| crystal | space group | theory | bulk modulus [GPa] |
|---|---|---|---|
| LuY4Co4Al3 | Pmc21 | r²SCAN | 71 |